Computed values

## Ge$_{0.625}$Si$_{0.375}$/Ge$_{0.5625}$Si$_{0.4375}$, (001) orientation, at the in-plane lattice constant of Si
HSE06 + spin-orbit coupling results
conduction-band edge of the second layer above that of the first layer: -0.0283 eV
valence-band edge of the first layer above that of the second layer: 0.0691 eV
calculated energy gap of the first layer: 0.693 eV
calculated energy gap of the second layer: 0.733 eV

## orthorhombic NbB(010) on a tetragonal Ti$_5$Si$_4$(100) substrate
r2SCAN+rVV10 results
W$_{sep}$: 4.20 J/m2
shortest distance across the interface: 2.28 Å
work function difference (film minus the substrate): 0.372 eV

## hexagonal Nb$_3$Te$_4$(10$\bar{1}$0) on an orthorhombic ZrSi(010) substrate
r2SCAN+rVV10 results
W$_{sep}$: 1.40 J/m2
shortest distance across the interface: 2.72 Å
work function difference (film minus the substrate): -0.762 eV

## tetragonal LaOBr(001) on a hexagonal MoSe$_2$(0001) substrate
r2SCAN+rVV10 results
W$_{sep}$: 0.243 J/m2
shortest distance across the interface: 3.72 Å
interface dipole (ID): 0.00242 eV